Calculated properties

Calculations on monoclinic ScTaO4 (scandium tantalate) in P21/c, No. 14 with HSE06 hybrid DFT yield a calculated band gap of 4.21 eV.
With HSE06 hybrid DFT, we obtain for monoclinic Li2NNbO2 in C2/c, No. 15 a calculated band gap of 2.19 eV.